Simulation summary

[r²SCAN] VS₂H [No. 160], uniaxial strain ε = +1% along [11̄00]: hole mass (harmonic mean over directions) = 1.540 m_e